First-principles data

According to DFT-LDA, trigonal Fe<sub>2</sub>CoIr<sub>6</sub> (space group P-31m, no. 162) (remark: doubtful: it includes the strain energy of another functional's geometry) has an excess enthalpy over a mechanical mixture of P-3m1 FeIr<sub>2</sub> and P-3m1 CoIr<sub>2</sub> of -4.604 meV atom⁻¹.